crystal, symmetry, functional, result
Sn5Ga12SiO30(031) surface, Amm2, r2SCAN, surface energy 1.09 J/m²
Rb6Al3H4F11, Pmm2, r2SCAN, computed band gap 6.23 eV
InMn7Ag7EuF48, P1, r2SCAN+U, volume 13.2 Å³ per atom
Zn2HgSi3As6(310) surface, C2, r2SCAN, surface energy 0.68 J/m²
GaCdAgTe3, Cm, r2SCAN+rVV10, net moment 0.00 μB per atom
BiAgO2(01-12) surface, R-3m, r2SCAN+rVV10, surface energy 0.08 J/m²
Mo3Nb2O14, R-3m, HSE06, net moment 0.00 μB per atom
alpha-NaFeO2-type SrHfN2, R-3m, HSE06, net moment 0.00 μB per atom